r2SCAN+rVV10 predicts that Zn₂InCrS₅ (Pc) has a calculated smallest direct band-gap energy E_g,dir of 1.64 eV.
hybrid DFT (HSE06) predicts that Sr₂GeTcO₆ (Fm3̄m) has a calculated smallest direct band-gap energy E_g,dir of 2.26 eV.
hybrid DFT (HSE06) gives MgBe₂H₆ (P2₁) a calculated smallest direct band-gap energy E_g,dir of 6.03 eV.
hybrid DFT (HSE06) predicts that InAl₃N₄ (Cm) has a calculated smallest direct band-gap energy E_g,dir of 3.50 eV.
r2SCAN+U predicts that LiVO2 (I41/amd) has a calculated smallest direct band-gap energy E_g,dir of 1.44 eV.
hybrid DFT (HSE06) predicts that In₄C₄PH₁₂ClF₁₂ (Cm) has a calculated smallest direct band-gap energy E_g,dir of 3.82 eV and a calculated energy gap including spin-orbit interaction of 3.81 eV.
hybrid DFT (HSE06) gives MgB₁₂H₉ (Cm) a calculated smallest direct band-gap energy E_g,dir of 3.65 eV.
r2SCANh predicts that GaTi₂SbO₈ (P2/m) has a calculated smallest direct band-gap energy E_g,dir of 3.35 eV, a calculated energy gap including spin-orbit interaction of 3.35 eV, a mass density of 5.43 g/cc and a decomposition energy (negative if stable) of 14 meV per atom.